Computed values

Within r2SCAN, Y₃Au₄Zn₄ (#71) is found to have an unscreened intraband plasma energy of 4.86 eV, a smallest eigenvalue of the unscreened plasma frequency tensor of 3.79 eV, a lowest bulk plasmon energy of 12.55 eV, a plasmonic quality factor −ε1/ε2 at 633 nm of 0.94, an opaque-surface solar absorptance α_sol of 31 % and a luminous transmittance T_lum for a 10 nm thin film of 40 %.
Within r2SCAN, La₂Ni₁₂Si₇ (#174) is found to have an interband contribution to ε2 at 3 eV of 8.9 and an interband contribution to ε2 at 5 eV of 9.1.